## H-terminated Si(001)-(2×1) with a subsurface Sb neighbour (one atom, just below the reaction site), reaction H* + H* → H2(g) (recombinative desorption) at the two atoms of one dimer (Si-H and Si-H), surface supercell of 2.36 nm²
r2SCAN+rVV10 results
remark: its electronic state is in doubt
ZPE contribution to the activation energy: -0.16 eV

## initially clean (010) facet of α-phase MoO3 with HF adsorbed to a surface density of 3.1 × 10¹⁴ molecules/cm², cell area 1.29 nm²
HSE06//r2SCAN+rVV10 results
remark: the slab may be too thin
E_VBM − E_vac for the upper half of the slab: -9.66 eV
local LUMO energy in the slab's upper half (vacuum level as zero): -6.39 eV

## reaction Rh(acac)(cod)* + O* → Rh(cod)* + CH3C(O)2CHC(CH3)O* on Rh(111), acac: acetylacetonate, cod: 1,5-cyclooctadiene
optB88-vdW//rev-vdW-DF2 results
remark: the same calculation in rev-vdW-DF2 missed its lab check; the saddle is only one stage's, and another may be higher; DFT didn't follow the whole path
activation barrier from reactants adsorbed at infinite separation: 1.22 eV

## bare W(110), reaction Mo(cht)(CO)3 → C10H7MoO3* + H* (by C-H scission; Mo(cht)(CO)3 = tricarbonyl(cycloheptatriene)molybdenum) at a full inhibitor layer of acetic acid (bound by AcOH → C2H3O2* + ½ H2; 7.4 per nm²), less one molecule per cell,, 1.48 nm² cell
rev-vdW-DF2//r2SCAN+rVV10 results
remark: not checked against measurements; a product has no bond to the surface, and might desorb
ΔE_rxn (separated reactants → adsorbed products): 0.27 eV

## TiN(100) (clean surface), reaction [C2H3O2]* + Mo(C6H6)2 → [C2H3O2]Mo(C6H6)* + C6H6 at a full inhibitor layer of acetic acid (bound by AcOH → C2H3O2* + ½ H2; 5.6 per nm²), 1.78 nm² surface unit cell, gas-phase pressure of 10 Pa
transition-state theory on rev-vdW-DF2//r2SCAN+rVV10 results
remark: not checked against measurements; a structure isn't fully relaxed; from a constrained structure, not a true saddle; with estimated vibrations
log10 of the net turnover frequency in s⁻¹ at 150 °C, neglecting competing reactions: -40.4
log10 of the net turnover frequency in s⁻¹ at 250 °C, neglecting competing reactions: -32.7
log10 of the net turnover frequency in s⁻¹ at 350 °C, neglecting competing reactions: -27.4

## HgBr2 in the solid state, molecular crystal, space group Cmc21, 2 formula units per primitive cell
r2SCAN-D4//rev-vdW-DF2 results
remark: the same calculation in rev-vdW-DF2 missed its lab check on differences between like compounds
sublimation energy at 0 K without ZPE: 81.5 kJ mol⁻¹
sublimation enthalpy ΔH_sub at 298 K: 77.9 kJ mol⁻¹
static sublimation energy (D4 dispersion term only): 26.6 kJ mol⁻¹

## β-Si3N4 (P63/m), P on Si's site next to interstitial H, net spin 0 μB at charge 0 and 1 μB at charge -1
DD-r2SCAN results
remark: it has rearranged away from the named sites; one charge is never the lowest (negative U); the carrier changes its orbital on the way; from an extrapolated curve; such barriers missed their lab check, and real ones can be far lower
classical e⁻ capture barrier (CCD curve crossing, q_initial = 0): 0.00 eV

## gas-phase reaction VCl2 → VCl + Cl
a collision-limit estimate on ωB97M-V//PBE0-D3(BJ) results
remark: not checked against measurements
log10 k_∞ (s⁻¹), upper bound, 200 °C: -34.0
log10 k_∞ (s⁻¹), upper bound, 300 °C: -25.1
log10 k_∞ (s⁻¹), upper bound, 400 °C: -18.8

## tetragonal (P42/nmc) HfO2:Nd with Nd at a cation-site fraction of 6.25% and compensating V_O at an O-site fraction of 1.56%, coherent with the (111) plane of the polar phase at -2% biaxial strain, in its own most stable orientation, one SQS supercell (Hf30Nd2O63)
LDA results
remark: not checked against measurements; the tetragonal cell is distorted, and is tetragonal only on average
mean optical dielectric constant: 5.16

## pair of neutral Zr and Sn atoms in vacuum, zero of energy at infinitely separated atoms, lowest electronic state obtained
scalar-relativistic PBE0 results
remark: not checked against measurements
interatomic potential energy U(r) at r = 0.7 Å: 990.5 eV
interatomic potential energy U(r) at r = 0.8 Å: 589.0 eV
interatomic potential energy U(r) at r = 0.9 Å: 363.2 eV
interatomic potential energy U(r) at r = 1 Å: 233.6 eV
interatomic potential energy U(r) at r = 1.1 Å: 154.8 eV
interatomic potential energy U(r) at r = 1.2 Å: 104.2 eV

## L12 ScIr3 (Pm-3m)
RPBE + Boltzmann transport with electron-phonon scattering results
remark: the same calculation in r2SCAN missed its lab check on Hall coefficients for a constant mean free path
weak-field ordinary Hall coefficient at 295 K: 1.47 ×10⁻¹⁰ m³/C
295 K carrier Hall mobility (phonon scattering only): 6.4 cm² V⁻¹ s⁻¹

## amorphous 4:2:3 indium-gallium-zinc oxide, In atom (bonded to 6 O; to 5 O without the defect; 3.51 Å from the defect) at interstitial H (charge -1; as H on metal; nearest metals In at 1.8 Å, In at 2.0 Å, Ga at 2.1 Å, In at 2.6 Å and In at 3.5 Å)
r2SCAN results
remark: not checked against measurements; a learned potential made the glass; usually not the lowest form at this charge; without the cell's charged background, about 0.2 eV higher per unit of positive charge; with the core hole its sign may differ
In 1s XPS binding energy shift (initial-state approximation) referenced to the mean of all In sites in the defect-free film: 0.17 eV
change in the atom's initial-state In 1s binding energy on introducing the defect: -0.13 eV

## breaking of the Si-N bond by F⁻(aq) in silicon nitride modeled as the cluster SiF3-NHSiH3, associative pathway, 3 additional explicit waters, etchant concentration 1 mol/L
PBE0-D3(BJ)/SMD//B3LYP-D4 results
remark: this method missed its lab check
Gibbs free energy of the reactant complex relative to the separated reactants at 25 °C: 20.4 kJ mol⁻¹
relative Gibbs energy of intermediate 1 (adduct, 25 °C, separated reactants = 0): -26.8 kJ mol⁻¹
G_rel(TS2) at 25 °C (Si–O bond making, isolated reactants = 0): 11.9 kJ mol⁻¹
ΔG of the second intermediate vs. separated reactants (adduct, 25 °C): 8.9 kJ mol⁻¹
ΔG(separated reactants → TS3) at 25 °C with 2 H transfers in TS3: 18.3 kJ mol⁻¹
free energy of adduct intermediate IM3 with respect to the isolated reactants at 25 °C: -41.5 kJ mol⁻¹

## SiF4 adsorbed on Mo(321)
r2SCAN+rVV10//rev-vdW-DF2 results
remark: the same calculation in rev-vdW-DF2 missed its lab check on binding energies
harmonic Gibbs free energy of adsorption at 10 Pa and 200 °C: 0.64 eV
harmonic Gibbs free energy of adsorption at 10 Pa and 300 °C: 0.85 eV
harmonic Gibbs free energy of adsorption at 10 Pa and 400 °C: 1.05 eV

## antipolar o-ZrO2 (011) film (Pbca, freestanding, 12 cation layers thick), indexed with a = 10.1 Å, b = 5.3 Å, c = 5.1 Å, no adsorbates
one-shot HSE06 on r2SCAN+rVV10 orbitals and geometries results
remark: not checked against measurements; the k-mesh can miss a band edge
mean IE of the two faces: 7.38 eV
electron affinity averaged over both surfaces: 2.02 eV
calculated bandgap (counting any surface states): 5.4 eV

## an O vacancy near the interface of Al2O3 on Ge(001), 3.4 Å into the amorphous Al2O3 from interface 2, the lower (001) face of Ge against Al2O3, at a site bonded to 3 Al
HISS results
remark: one site in one model; a nearby site is lower; a lower state of another sort isn't counted; includes a wider rearrangement of the stack; not converged with the cell's size; a lower structure may be missing; the same calculation in HSE06 missed its lab check
Hubbard U of the defect level, U_eff, with q = +1 as the middle charge state: -0.37 eV

## the reaction PF2* → PF* + F* on Si-terminated MnP-type RhSi(011) (axes b < a < c)
optB88-vdW//rev-vdW-DF2 results
remark: not checked against measurements
reaction energy E_rxn, non-interacting separate adsorbates: -1.13 eV

## amorphous 4:1:1 indium-gallium-zinc oxide, O atom (bonded to 2 In and 2 Zn at 1.92 to 2.40 Å), sample 2, generated by quenching, no defect introduced
r2SCAN results
remark: such values missed their lab check; a learned potential made the glass
¹⁷O quadrupole coupling constant (C_Q): 3.21 MHz
asymmetry η_Q of the quadrupole coupling tensor: 0.32

## Q³ α-cristobalite SiO2(101) surface (4.9 SiOH nm⁻²), band of the bend of HfH bonded to five C, N and O (mixed with the torsion of OH bonded to Si; one mode per cell) at the reacting site after the step O-Hf(C5H5)(NMe2)2* → O-HfH(C5H5)(NMe2)* + MeN=CH2 (earlier: HfCp(NMe2)3 binds at O-H and loses NMe2 as HNMe2), simulation cell of 1.6 nm²
PBEsol results
remark: not checked against measurements; the product may have lower forms; rough, from few k-points
infrared intensity per cell, sum of the two in-plane polarizations: 190 km/mol

## Tl2Pt (I4/mcm), r2SCAN-relaxed structure
r2SCAN + SOC + Boltzmann transport with a constant mean free path results
remark: not checked against measurements
transverse orbital magnetoresistance Δρ/ρ at Bλ = 100 T nm (averaged over three axes): 2.0 %
transverse orbital magnetoresistance Δρ/ρ at Bλ = 1000 T nm (averaged over three axes): 65 %
longitudinal orbital MR (three-axis average, field × mean free path = 100 T nm): 0.92 %
longitudinal orbital MR (three-axis average, field × mean free path = 1000 T nm): 18 %

## 3C-SiC (F-43m), Pt on Si's site, charge +2, no free-carrier scattering
r2SCAN + T-matrix and Boltzmann transport results
remark: this method missed its lab check on dopants that give free carriers; the defect's scattering is probably a little low
defect concentration n_d that lowers κ_L by 10% at 300 K: 1.9e+18 cm⁻³
defect concentration n_d that lowers κ_L by 50% at 300 K: 4e+19 cm⁻³

## product complex of the gas-phase protolysis NiCp2 + HCl → NiCpCl + CpH, S = 1
PBE0-D3(BJ)//ωB97X-D3(BJ) results
remark: not checked against measurements
enthalpy relative to the separated reactants at 298 K: -27.1 kJ mol⁻¹

## clean NiAl(110) slab, etch step CH3F(g) → CH3 (on 1 Al and 2 Ni) + F (on 1 Al) (CH3F breaking its C-F bond), cell area 0.92 nm²
r2SCAN+rVV10 results
ZPE correction to the activation energy from the adsorbed state: -0.12 eV
zero-point energy correction to the transition-state energy, relative to the separated reactants: -0.08 eV
ZPE correction to the adsorption energy before reaction: 0.04 eV
zero-point energy correction to the reaction energy, from separated reactants to product: -0.06 eV

## a-Al2O3 with F coverage of 7.2 nm⁻², F atom (in F6Mo; bonded to Mo; one of 2 alike) of reacted MoF6 (turned into F6MoO (with O from the slab, on Al)), surface coverage 0.90 nm⁻²
HSE06 ΔSCF on r2SCAN+rVV10 geometries results
remark: its lab check passed, but had no case like this; one small patch, and a learned potential made the glass; the surface is metastable, as it has a lower form; other products may be lower; less sure, as electrons probably drifted into a level that the hole pulls down
F 1s BE (vs. E_vac of the adsorbate-free surface, one-point calibration to experiment): 692.15 eV